HSE06 + a hydrogenic model with r2SCAN's band mass predicts that a zinc interstitial defect (Zn_i) in β-SiC (remark: a lower state may be missing; this method missed its lab check) has a transition level above valence band (+2/+1) of 2.06 eV, a transition level below conduction band (+2/+1) of 0.17 eV, a transition level above valence band (+1/0) of 2.19 eV and a transition level below conduction band (+1/0) of 0.04 eV.

r2SCAN with HSE06 band edges + a polaron self-interaction correction predicts that lanthanum on the hafnium site (La_Hf) in baddeleyite-type HfO2 (remark: less sure for a partly filled d or f shell; a charge may not be stable; the host's gap may be too narrow; this method missed its lab check) has a transition level above valence band (+1/0) of 0.68 eV, a transition level below conduction band (+1/0) of 5.00 eV, a transition level above valence band (0/-1) of 0.79 eV and a transition level below conduction band (0/-1) of 4.89 eV.

rev-vdW-DF2 gives Nb on Mo's site beside N on S's site in free-standing monolayer 2H-MoS2 (remark: such values missed their lab check) a transition level above valence band (0/-1) of 0.89 eV, a transition level below conduction band (0/-1) of 0.84 eV, a transition level relative to the vacuum level (0/-1) of -5.27 eV, a transition level above valence band (-1/-2) of 1.89 eV, a transition level below conduction band (-1/-2) of -0.16 eV and a transition level relative to the vacuum level (-1/-2) of -4.27 eV.